formula; space group; system; method; remark; result
one added water molecule (whole or as two hydroxyls) in amorphous InGaZnO4 of low density (5.53 g/cm³); -; at a site beside a void where it rests at charge 0 as two hydroxyls, with O bonded to In at 2.11 Å, In at 2.16 Å, and O bonded to Ga at 1.89 Å, Zn at 2.02 Å; HISS; "a learned potential made the glass; not checked against measurements, and a related check on crystals missed; one site in one model"; relative energy of the two-OH form (intact molecule taken as zero) -0.99 eV
CHCCH* dissociation into CHC* and CH* on Mo(321); -; -; harmonic transition-state theory on optB88-vdW//rev-vdW-DF2; the same calculation in rev-vdW-DF2 missed its lab check on barriers; "decadic logarithm of the forward rate coefficient in s⁻¹ at 200 °C 5.8; decadic logarithm of the forward rate coefficient in s⁻¹ at 300 °C 7.1; decadic logarithm of the forward rate coefficient in s⁻¹ at 400 °C 8.1; log₁₀(k_−1/s⁻¹), reverse step, per site with θ = 1 for each reacting adsorbate, T = 300 °C 2.3"
amorphous SiO2 with 4.1 OH per nm²; -; "reaction Mo(CO)6 → Mo(CO)5* + CO at a full inhibitor layer of HCOOH (bound by HCOOH + OH* → CHO2* + H2O; 4.1 per nm²), 1.45 nm² cell"; r2SCAN+rVV10; "not checked against measurements; one patch of a glass that a learned potential made; the separated products may be too high; the slab has a lower form"; ΔE, separated reactants → separated products 0.91 eV
dissociation of adsorbed CH3C(CH)CH3 into adsorbed CH3C(C)CH3 and H on Ru(10-11); -; -; r2SCAN+rVV10//rev-vdW-DF2; not checked against measurements; energy of reaction with all species adsorbed separately -0.62 eV
breaking of the Zr-O bond in a cluster model of ZrO2, ZrF3-OZr(OH)3, by aqueous H2O2 along a pathway that preserves the latter's O-O bond; -; +3 explicit H₂O, c(etchant) = 1 mol/L, metal first coordinates the entering group, alternative to the most favorable path found; ωB97M-V/C-PCM//B3LYP-D4; "this method missed its lab check; the metal has fewer neighbors than in many solids, so may react far more easily than its film; the metal may hold too few waters; ωB97M-V's barriers on metals are below measured ones; forms with a further bridge, which can be much lower, were left out"; Gibbs free energy of activation ΔG‡ at 25 °C for the greatest climb from the reactants or any previously reached minimum 57.7 kJ mol⁻¹
amorphous HfO2 surface bearing 6.7 OH groups per nm²; -; "tetrakis(tert-butoxo)hafnium adsorbed on a full inhibitor layer of aniline (bound by aniline + OH* → C6H6N* + H2O; 4.2 per nm²), A = 1.19 nm² per cell"; transition-state theory on rev-vdW-DF2//r2SCAN+rVV10; "not checked against measurements; crowded by its periodic images; one patch of a glass that a learned potential made; with estimated vibrations"; log10[k_des,mol (s⁻¹)] at 150 °C 11.6
(111) surface of silicon with every outermost atom terminated by a single hydrogen atom; -; etch step (*Si)SiHCl2 → *SiH + SiCl2(g) (SiCl2 leaving), simulation cell of 1.15 nm²; r2SCAN+rVV10; its k-points omit Γ, so the gap may be too wide; bottom of the slab's unoccupied states relative to vacuum at the end of the step, with any evolved gas removed -3.62 eV
alpha-Al2O3; R-3c; H at the O position, chemical potentials referenced to the elemental phases; rev-vdW-DF2 with HSE06 band edges; not checked against measurements; "formation energy (E_F = E_g/2) 5.48 eV; most stable charge state with the Fermi level at midgap 1 e"